{"compound": "ZrSeTe", "space_group": "P63mc, #186", "system": "2D form, 5 layers", "method": "HSE06+D3(BJ)", "calculated direct band gap [eV]": 0.911}
{"compound": "V3PN", "space_group": "Cmcm, #63", "system": "(110) surface plane, 11.7 Å film", "method": "vdW-DF3-opt1", "WF [eV]": 4.13}
{"compound": "Lu2SbPO8", "space_group": "P-42m, #111", "method": "DFT-PBEsol", "electron effective mass m* [m0]": 0.60}
{"compound": "Sc2LiAl2", "space_group": "P4/mbm", "method": "HSE12s", "DOS near E_F (about ±0.4 eV) [states/eV per atom]": 0.586}
{"compound": "ordered In0.4Al0.6P", "space_group": "R3m, #160", "system": "(11-20) surface plane, 8.0 Å film", "method": "PBEsol+D3(BJ)", "IP [eV]": 5.58}
{"compound": "AuAgY3La", "space_group": "I4/mmm, #139", "method": "DFT-PBEsol", "transverse sound velocity v_t of the polycrystalline aggregate [km s⁻¹]": 1.901, "elastic Debye temperature θ_D [K]": 212.7}
{"compound": "La8AgCu2", "space_group": "C2/m", "system": "(110) surface, 5.0 Å film", "method": "DFT-HSE06", "WF [eV]": 2.59}
{"compound": "In5GaN3PAs2", "space_group": "Cm", "method": "PET-OMAD-S (machine-learned potential)", "enthalpy of formation [eV atom⁻¹]": 0.02}
{"compound": "AgCsS3", "space_group": "C2/c, #15", "system": "(110) surface plane, 10.3 Å film", "method": "MACE-MPA-0 (machine-learned potential)", "remark": "doubtful: a label or description may not fit the structure that was computed", "specific surface energy [J/m2]": 0.09}
{"compound": "ZnCd2Te3", "space_group": "P1, #1", "system": "vanadium atom occupying a zinc lattice site (site 2 of 2), 1 in 4", "method": "DFT-PBEsol", "ΔE_sub [eV]": 1.59}
{"compound": "AlNiCoZrY", "space_group": "Pmm2, #25", "method": "MACE-MPA-0 (machine-learned potential)", "average volume per atom [Å3/atom]": 17.4}
{"compound": "η-Cr3Nb3C", "method": "BEEF-vdW", "DOS near E_F (about ±0.4 eV) [states/eV per atom]": 0.834}